Formula, Space group, Case, Theory, Net magnetic moment [μB per atom]
CoPd2Zn, "P4mm, #99", -, AM05+SOC, 0.45
PuSe2, P4/nmm, +1.5% biaxial strain in the (001) plane, PBEsol, 1.64
CoPd7Si2, "I4/mmm, #139", -, PBEsol, 0.25
CsIrF6, "R-3m, #166", -, MN15-L, 0.25